Formula; Symmetry; Method; Remark; Result
Ti13Ir8Al9; R3m; r²SCAN; -; "magnetisation μ0M 0.024 T; spin polarization at the Fermi level 2 %"
K2NaRuCl6; C2/m; r2SCAN+rVV10 shifted to the HSE06 gap; -; "n(589 nm) nearly ⊥ ab 1.92; refractive index at 589 nm in a direction 3° from the a axis 2.01; n (E ∥ b, λ = 589 nm) 2.08"
Rb2AgCdF6; I4/mmm; r²SCAN; -; VB1–VB2 splitting in the spin channel of the VBM 0.09 eV
BaGa2Sb2; Pnma; r2SCAN+rVV10; -; B0 43 GPa
MoRuRhPt; Pmmm; r²SCAN; -; "spectral reflectance R(λ) at 450 nm 71 %; spectral reflectance R(λ) at 550 nm 69 %; spectral reflectance R(λ) at 633 nm 69 %; spectral reflectance R(λ) at 650 nm 69 %"
LaFe4Ga8; I4/mmm; r²SCAN; metallic, and in good metals electrons carry most of the heat; "ratio of bulk modulus to shear modulus 1.67; vl 4.82 km/s; vt 2.78 km/s; Debye velocity 3.09 km/s; θ_Debye 370 K; theoretical minimum κL 0.93 W/(m K)"
ordered Ba0.25Sr0.75SnO3; Pm; r²SCAN; -; "O 2p orbital occupancy per atom 5.2; oxygen 2p band centre (filled states only, valence band top at zero) -1.68 eV"
Ca3PBr3; I4132; r2SCAN+rVV10; -; B0 29 GPa
Sr2Cu3GaGe4; P-4m2; r²SCAN; -; "elastic stiffness C11 119 GPa; elastic stiffness C12 40.6 GPa; elastic stiffness C13 62.6 GPa; elastic stiffness C33 119 GPa; elastic stiffness C44 40.9 GPa; elastic stiffness C66 40.6 GPa"
CoGe4; P3121; r²SCAN; -; maximum ρλ over the transport axes 87.9 ×10⁻¹⁶ Ω m²
ordered SnTa0.5Nb0.5Te2; P-6m2; r2SCAN+rVV10; -; "real part of the dielectric function at 633 nm 6.6; ε2 at 633 nm 14"
Ti2NbGe6; C222; r²SCAN; -; "magnitude of CQ(Nb) 9.83 MHz; highest nuclear quadrupole resonance frequency of niobium 1.64 MHz"